Within hybrid DFT (HSE06), the (100) monoclinic Ni$_5$Ge surface (C2/m) (14.7 Å slab) (remark: doubtful: it includes the strain energy of another functional's geometry) is found to have a surface energy of 1.68 J/m2. The $\mathrm{As_{Si}}$ defect in tetragonal Pt$_5$AgSi (P4/mmm) (1-in-4 replacement) was studied in hybrid DFT (HSE06) (remark: doubtful: it includes the strain energy of another functional's geometry), where its substitution energy equals 1.31 eV.